DFT results

We ran r²SCAN on the (1 0 0) face of RuBaGe3 in I4mm, no. 107 and found that its WF is 3.42 eV.